With WC, we obtain for CuPt6Sc [P4/mmm, #123] (remark: doubtful: it includes the strain energy of another functional's geometry) a formation energy of -0.59 eV per atom.